The (001) face of TaRh (#51) (4.8 Å film) was studied in DFT-PBEsol, where its surface energy equals 2.3 J m-2.